We ran r2SCAN on HSE06 geometries on Nb replacing Mg (Nb_{Mg}) in MgO [Fm-3m] (charge 0, spin 3/2, about Oh symmetry, nucleus: Nb with 6 O at 2.21 Å, part of the defect and with the most spin) (remark: transition-metal guests' couplings missed their lab check; much of the isotropic part may be the PAW potential's error; the PAW potential put a test molecule's isotropic part far off; the orbital term is left out, and may be large; in a test radical the isotropic part was over 25% off the all-electron value) and found that its isotropic ⁹³Nb hyperfine coupling a is -247 MHz.

We ran DD-PBE0 on HSE06 geometries on the complex formed by Nb replacing Zr and C replacing O (Nb_{Zr}–C_{O}) in m-ZrO2 (charge 0, spin 1/2, on the O site with 4 Zr at a mean 2.21 Å, about C1 symmetry, nucleus: Nb with 6 O at 1.94 to 2.33 Å and 1 C at 2.01 Å, part of the defect, 2.01 Å from the atom with the most spin) (remark: transition-metal guests' couplings missed their lab check; this charge is never the stable one) and found that its isotropic ⁹³Nb hyperfine coupling a is -34.8 MHz and its axial ⁹³Nb hyperfine coupling b (A∥ = a + 2b) is 5.18 MHz.